DFT results

- MnCoAs3 in Cmmm: PET-OMat-S (machine-learned potential) (remark: doubtful: it includes the strain energy of another functional's geometry) formation energy from the elements -0.08 eV/atom
- tetragonal AgBa2SbO6 in I4/m, No. 87: SevenNet-0+D3(BJ) (machine-learned potential) formation energy from the elements -1.81 eV/atom
- tetragonal Pt5LaAs in P4/mmm, No. 123: WC (remark: doubtful: it includes the strain energy of another functional's geometry) formation energy from the elements -0.56 eV/atom
- monoclinic CdSr2GeN in P21/m, No. 11: vdW-DF2 formation energy from the elements -0.57 eV/atom
- tetragonal Al2ZnTa in I-4m2, No. 119: SevenNet-l3i5 (machine-learned potential) formation energy from the elements -0.23 eV/atom
- tetragonal PtFe2Cr in I-4m2, No. 119: PBEsol (remark: doubtful) formation energy from the elements -0.11 eV/atom
- Fe2Sn in P-3m1, spins ferromagnetic: HSE06 (remark: doubtful: it includes the strain energy of another functional's geometry) formation energy from the elements 0.24 eV/atom
- Mg3Hg4Se7 in R3m, R3m order with 43% unlike pairs: SevenNet-0 (machine-learned potential) formation energy from the elements -0.64 eV/atom